DFT results

B3LYP-D4/C-PCM with 12 explicit outer waters gives the aqueous species Hf(C₆H₄NO₂)(OH)₅²⁻ (pentagonal bipyramidal, singlet, ligand bound by 1 carboxyl O and 1 ring N; ligand, in any protonation state: picolinate) a dav(Hf–O_carboxyl) of 2.259 Å, a ⟨r(Hf–N_ring)⟩ of 2.508 Å, a mean hafnium–oxygen distance for coordinated OH⁻ of 2.130 Å, a nHB donated to outer-shell waters of 1 and a number of H-bonds accepted from outer-shell waters of 10.